InCuGeS4 (No. 82), under biaxial strain of +2% in the (100) plane by r²SCAN -> elastic strain energy 3.671 meV per atom, average in-plane stress (σ_xx + σ_yy)/2 (tensile > 0) 1.286 GPa
LaLu3O6 (Pmn21), +2% biaxial strain in the (100) plane, other dimensions held by SevenNet-0 (machine-learned potential) -> elastic strain energy 9.429 meV per atom, average in-plane stress (σ_xx + σ_yy)/2 (tensile > 0) 5.630 GPa
ordered AlP0.75As0.25 (No. 115), +1.6% uniaxial strain parallel to [100] by GGA-PBEsol -> elastic strain energy 1.901 meV per atom, uniaxial stress (tension positive) 1.822 GPa
AlSiP (No. 160), +2.25% (11-20) biaxial strain, out-of-plane dimension fixed by PET-MAD-S 1.6 (machine-learned potential) -> elastic strain energy 12.59 meV per atom, average in-plane stress (σ_xx + σ_yy)/2 (tensile > 0) 4.168 GPa
zinc blende BeS (No. 216), +2% (111) biaxial strain, out-of-plane dimension fixed by GAM -> elastic strain energy 7.633 meV per atom, average in-plane stress (σ_xx + σ_yy)/2 (tensile > 0) 4.214 GPa
α-FeSi2, under biaxial strain of -0.8% in the (001) plane by PET-OMat-S (machine-learned potential) -> elastic strain energy 1.911 meV per atom, average in-plane stress (σ_xx + σ_yy)/2 (tensile > 0) -3.114 GPa
w-BN (P63mc), +1.5% shear strain between [11-20] and [1-100] by r²SCAN -> elastic strain energy 1.742 meV per atom, σ_shear 6.312 GPa
Sc2SSe2 (Immm), +3% biaxial strain in the (001) plane, other dimensions held by PET-OMat-S+D3(BJ) (machine-learned potential) -> elastic strain energy 20.70 meV per atom, average in-plane stress (σ_xx + σ_yy)/2 (tensile > 0) 4.600 GPa
Ru4Sr2Ge2AsP (No. 38), +2% (100) biaxial strain, out-of-plane dimension fixed by r²SCAN -> elastic strain energy 9.239 meV per atom, average in-plane stress (σ_xx + σ_yy)/2 (tensile > 0) 3.719 GPa
MgHgS2 (P-4m2), -1% uniaxial strain along [100] by WC -> elastic strain energy 0.381 meV per atom, uniaxial stress (tension positive) -0.472 GPa
zinc blende ZnS (No. 216), under biaxial strain of -1% in the (110) plane by MS-PBEl -> elastic strain energy 1.918 meV per atom, average in-plane stress (σ_xx + σ_yy)/2 (tensile > 0) -1.320 GPa
zinc blende GaN (No. 216), sheared by +2.4% between the [110] and [001] axes by r²SCAN -> elastic strain energy 3.362 meV per atom, σ_shear 3.889 GPa